Calculations on a Si dangling bond backed by two Si and one O near the SiO2/Si0.75Ge0.25(001) interface, with the Si0.75Ge0.25 strained to Si (0.7 Å into the Si0.75Ge0.25 from interface 2, total charge 0, reaction: Si-F → bare Si + F in a nearby bond) with RPBE + transition-state theory with a kT/h prefactor (remark: one path at one site in one model; a lower spin state wasn't relaxed; not checked against measurements) yield a log10(forward rate / 1 s⁻¹) at 125 °C of -21.0, a log10(forward rate / 1 s⁻¹) at 400 °C of -6.9, a decimal log of the backward reaction rate in 1/s at 125 °C of 3.7 and a decimal log of the backward reaction rate in 1/s at 400 °C of 7.7.
Calculations on the dissociation of adsorbed Si2Cl6 into adsorbed SiCl2SiCl3 and Cl on I-covered, Si-terminated tetragonal MoSi2(112) (4.8 I nm⁻²) (periodic surface cell of 1.24 square nanometres) with r²SCAN+rVV10//rev-vdW-DF2 (remark: the same calculation in rev-vdW-DF2 missed its lab check on clean surfaces' barriers; the barrier may be too high, as the path starts above the reactants' lowest state; the surface itself rearranges; the layer rearranges into a higher form than its reference, and a lower one may exist; the clean surface's value is doubtful; it binds differently on the clean surface) yield a TS energy shift, covered minus clean surface, gas-referenced of 1.65 eV.
With harmonic transition-state theory on RPBE//rev-vdW-DF2, we obtain for the reaction Hf(NH2)F* + H* → Hf(NH2)* + HF* on Hf/N-terminated HfN(100) (remark: freeing the products takes more than this barrier; the path's real top is probably higher; only an estimate, as no saddle converged; a reactant or product has no intact minimum) a log10(kf/s⁻¹) at 200 °C, per site at unit coverages of -18.2, a log10(kf/s⁻¹) at 300 °C, per site at unit coverages of -12.5 and a log10(kf/s⁻¹) at 400 °C, per site at unit coverages of -8.5.
With r²SCAN+rVV10, we obtain for a single zinc adatom on the clean (100) surface of germanium with a p(2×2) buckled-dimer reconstruction (remark: this method missed its lab check on metal adatoms) a ΔE_ads from the free atom (negative = exothermic) of -1.251 eV.